Formula; Space group; System; Method; Remark; Binding energy Eb between the vacancy and the N interstitial (zero-point vibrations omitted, positive if binding is favourable) [eV]; Trapping energy of interstitial nitrogen at the vacancy (positive if trapping is favourable, including r2SCAN zero-point energy) [eV]
Ni2Al3; P-3m1; N trapped at a vacancy of Al, the lowest of the inequivalent Al sites, N next to 4 Al, one Ni atom moved from its own site to a site of Al; PBEsol on rescaled r2SCAN geometries; "not checked against measurements; the lowest interstitial has a host atom off its site, which may take a high barrier to reach; in the undisturbed crystal it would dissolve less, bind to vacancies more strongly and perhaps move faster; includes the vacancy's move to another kind of site"; 1.03; 1.02